Calculated properties

[r2SCAN+rVV10] anatase TiO2 (110) surface (space group I4_1/amd, No. 141), 6.7 Å thick film: electron affinity (EA) = 4.18 eV [measured: TiO2 (anatase, I41/amd): electron affinity = 4.1 eV (conduction band minimum relative to vacuum)]
[PBE] Nb2S5 (space group C2), (100) surface, 19.5 Å film: electron affinity (EA) = 5.63 eV
[PBEsol] AgNaO2 (100) surface (space group C2/m, No. 12), 8.4 Å thick film: electron affinity (EA) = 4.85 eV
[r2SCAN] ferroelectric TaLiO3 (11-20) surface, 7.8 Å thick film: electron affinity (EA) = 3.88 eV
[PBEsol+D3(BJ)] CdZnSSe (space group Pmc21), (010) surface, 21.1 Å film: electron affinity (EA) = 4.48 eV
[r2SCAN+D3(BJ)-ATM] ordered Sc0.8In0.2N (110) surface (space group I4/mmm, No. 139), 6.8 Å thick film: electron affinity (EA) = 2.56 eV
[PBE] ordered Hf0.5Ti0.5O2 (001) surface (space group P2_1, No. 4), 15.1 Å thick film: electron affinity (EA) = 1.78 eV
[PBEsol] Zn2Mg5O7 (001) surface (space group C2/m, No. 12), 13.2 Å thick film: electron affinity (EA) = 2.50 eV
[PW91] NbHfO4 (100) surface (space group Pmmn, No. 59), 7.1 Å thick film: electron affinity (EA) = 3.22 eV
[HSE06@PBE] AlGaO3 (11-20) surface (space group R3c, No. 161), 7.4 Å thick film: electron affinity (EA) = 4.60 eV
[PBEsol] AlAs (110) surface, 4.0 Å thick film: electron affinity (EA) = 3.81 eV [measured: AlAs (F-43m): electron affinity = 3.5 eV (approximate value)]
[PBEsol] Si3H, nanosheet, chlorine replacing the outermost hydrogen: electron affinity (EA) = 4.86 eV
[LDA] CuGaBr4 (space group P2/m), sheet, 1 layer: electron affinity (EA) = 5.03 eV
[r2SCAN] ordered GaTe0.5Se0.5 (space group R3m, No. 160), nanosheet, 1 ML (remark: doubtful): electron affinity (EA) = 3.64 eV
[r2SCAN+D3(BJ)] BiSbSeTe2 (space group R3m, No. 160), nanosheet, 1 ML (remark: doubtful): electron affinity (EA) = 4.61 eV
[optB88-vdW] 1T-PtSe2 (space group P-3m1, No. 164), nanosheet, 2L: electron affinity (EA) = 4.73 eV
[r2SCAN] rutile HfO2 (001) surface (space group P4_2/mnm, No. 136), 11.2 Å thick film: electron affinity (EA) = 1.65 eV [measured: HfO2 (phase not stated): electron affinity = 2.7 eV]
[HSE06@PBE] ordered Mg0.5Zn0.5O (11-20) surface (space group P3m1, No. 156), 9.8 Å thick film: electron affinity (EA) = 3.38 eV
[PBE] alpha-NaS (space group P-62m), (10-10) surface, 17.6 Å film: electron affinity (EA) = 3.37 eV
[HSE03] AlVLi2O4, (100) surface slab, thickness ≈ 10 Å, indices referred to the ordered cell: electron affinity (EA) = 1.56 eV
[PBE] PbSe, nanosheet: electron affinity (EA) = 3.05 eV
[PBEsol] AlGaNAs (11-20) surface (space group P3m1, No. 156), 7.1 Å thick film: electron affinity (EA) = 4.49 eV
[PBE0@PBE] Al2PAs (space group R3m), (11-20) surface, 7.9 Å film: electron affinity (EA) = 3.78 eV
[HSE06] GeSi2N4 (010) surface (space group P2_1/m, No. 11), 7.4 Å thick film: electron affinity (EA) = 4.47 eV